Au1 Ca1 Sb1 in P63mc by PET-OMat-S (machine-learned potential) (remark: without LO-TO splitting) → ω_max(Γ) 190 cm^-1